1. VRh3 (P63/mmc): r²SCAN imaginary dielectric function ε2 (interband only) at 3 eV 27, imaginary dielectric function ε2 (interband only) at 5 eV 7.5